Computed values

H/Si(001)-(2×1) with ε∥ = +1.5%, neutral Pb atom on Si's site, 2.44 nm² surface cell by r2SCAN+rVV10 → mean length of the Pb atom's bonds to the host (in the top atomic layer) 2.66 Å, mean length of the Pb atom's bonds to the host (in the second atomic layer) 2.63 Å, mean length of the Pb atom's bonds to the host (in the third atomic layer (between the dimer rows)) 2.62 Å, mean length of the Pb atom's bonds to the host (in the third atomic layer (under a dimer row)) 2.59 Å, mean length of the Pb atom's bonds to the host (in the fourth atomic layer (between the dimer rows)) 2.62 Å, mean length of the Pb atom's bonds to the host (in the fourth atomic layer (under a dimer row)) 2.57 Å